wurtzite GaN [P63mc], Rh on Ga's site, charge -1, spin 3/2, about C3v symmetry, nucleus: Rh with 4 N at 2.13 Å, part of the defect and with the most spin
functional: HSE06 hybrid DFT
remark: transition-metal guests' couplings missed their lab check; the orbital term is left out, and may be large
isotropic ¹⁰³Rh hyperfine coupling a: 44.4 MHz
axial ¹⁰³Rh hyperfine coupling b (A∥ = a + 2b): 0.12 MHz

wurtzite ZnO [P63mc], Rh on Zn's site, charge 0, spin 3/2, about C3v symmetry, nucleus: Rh with 4 O at 2.11 to 2.14 Å, part of the defect and with the most spin
functional: PBEsol on HSE06 geometries
remark: transition-metal guests' couplings missed their lab check; the orbital term is left out, and may be large
isotropic ¹⁰³Rh hyperfine coupling a: 32.1 MHz
axial ¹⁰³Rh hyperfine coupling b (A∥ = a + 2b): 0.85 MHz